- Li₂CuO₂ (dilithium cuprate) (Immm, no. 71), at 600 K: r2SCAN meta-GGA phonon thermal conductivity along the a axis 17 W/m-K, lattice thermal conductivity along the b axis 7.1 W/m-K, lattice thermal conductivity along [001] 8.7 W/m-K
- Ba₄MnSn₃O₁₂ (Im3̄m, no. 229), at 300 K: r2SCAN+U percentage ratio of third-order to harmonic forces under classical thermal sampling 16, percent of heat-carrying phonon scattering due to four-phonon processes 8
- MgZn2F6 (P42/mnm), electrons: r2SCAN+SOC 600 K Seebeck coefficient when doped to 1e+18 carriers per cubic centimeter -493 μV/K, 600 K Seebeck coefficient when doped to 1e+19 carriers per cubic centimeter -298 μV/K, 600 K Seebeck coefficient when doped to 1e+20 carriers per cubic centimeter -123 μV/K
- CdZnSeS (P3m1): r2SCAN+SOC intrinsic conductivity per unit relaxation time (σ/τ) at T = 900 K 0.00020 ×10¹⁸ per Ω m s
- β-anhydrous magnesium chloride (P3̄m1, no. 164), at 300 K: r2SCAN+rVV10 phonon thermal conductivity along the a axis 11 W/m-K, lattice thermal conductivity along the b axis 11 W/m-K, lattice thermal conductivity along [001] 1.4 W/m-K
- Co(VO)₂(PO₄)₂ (P2₁/c, no. 14): r2SCAN+U specific heat at constant volume at 298 K 0.646 J/(g K)
- Sm₃Si₆N₁₁ (P4bm, no. 100): r2SCAN meta-GGA ν of the strongest IR band 866 cm^-1, IR intensity of the most intense mode 3062 km/mol, sum of IR intensities 25820 km/mol, maximum polar-mode LO frequency ω_LO 1201 cm^-1
- cinnabar (mercury(II) sulfide), conduction-band electrons: HSE06+SOC 900 K Seebeck coefficient when doped to 1e+18 carriers per cubic centimeter -552 μV/K, 900 K Seebeck coefficient when doped to 1e+19 carriers per cubic centimeter -356 μV/K, 900 K Seebeck coefficient when doped to 1e+20 carriers per cubic centimeter -176 μV/K
- TlPt₂Se₃ (P3̄m1, no. 164): r2SCAN+SOC (remark: The undoped crystal's own electrons and holes change the coefficient by 10 μV/K or more up to 10¹⁸ per cm³ at 600 K and up to 10¹⁹ at 900 K, and the second set's often at heavier doping and lower temperature too. Those values hang on the gap, and on giving electrons and holes the same relaxation time. r2SCAN usually makes a gap too narrow. HSE06 gives these bands a gap of 0.92 eV) intrinsic Seebeck coefficient at 600 K 56 μV/K, intrinsic Seebeck coefficient at 900 K 22 μV/K
- SbAsTeSe2 (R3m): r2SCAN+rVV10 mean phonon frequency 107 cm^-1, Debye temperature Θ_D based on the mean phonon frequency ⟨ω⟩ 206 K, largest gap in the phonon spectrum 0 cm^-1, zero-point energy 20.0 meV per atom, specific heat at constant volume at 298 K 0.252 J/(g K)
- SrMn₃(PO₄)₃ (Imma, no. 74): r2SCAN+U specific heat at constant volume at 298 K 0.600 J/(g K)
- BaCrSe₂F (P2₁/m, no. 11), at 600 K: r2SCAN meta-GGA phononic part of the thermal conductivity 1.3 W/m-K, isotopically pure lattice thermal conductivity 1.3 W/m-K, lattice thermal conductivity at a grain size of 100 nm 1.1 W/m-K, phonon thermal diffusivity 0.72 mm²/s, constant-volume heat capacity 1.77 MJ/(m³ K), heat-capacity-weighted relative anharmonic linewidth (% of phonon frequency) 4.8
- MnTaO4 (C2/m), at 300 K: r2SCAN+U percentage ratio of third-order to harmonic forces under classical thermal sampling 14, percent of heat-carrying phonon scattering due to four-phonon processes 6, percentage contribution of tunneling to thermal conductivity 6
- BaCa₂(CO₃)₂F₂ (Cmcm, no. 63), holes: r2SCAN+SOC maximum power factor divided by relaxation time at 300 K 12 ×10¹⁰ W/(m K² s), maximum power factor divided by relaxation time at 600 K 19 ×10¹⁰ W/(m K² s), maximum power factor divided by relaxation time at 900 K 21 ×10¹⁰ W/(m K² s)
- sulvanite-type copper vanadium telluride, holes: r2SCAN+SOC (remark: The undoped crystal's own electrons and holes change the coefficient by 10 μV/K or more up to 10¹⁸ per cm³ at 600 K and up to 10¹⁹ at 900 K, and the second set's often at heavier doping and lower temperature too. Those values hang on the gap, and on giving electrons and holes the same relaxation time. r2SCAN usually makes a gap too narrow. HSE06 gives these bands a gap of 1.00 eV) 900 K Seebeck coefficient when doped to 1e+18 carriers per cubic centimeter 293 μV/K, 900 K Seebeck coefficient when doped to 1e+19 carriers per cubic centimeter 348 μV/K, 900 K Seebeck coefficient when doped to 1e+20 carriers per cubic centimeter 251 μV/K, 900 K Seebeck coefficient when doped to 1e+21 carriers per cubic centimeter 107 μV/K
- Bi₂MnF₈ (C2/m, no. 12): r2SCAN+U (remark: has imaginary modes; without LO-TO splitting) top zone-centre optical mode 429 cm^-1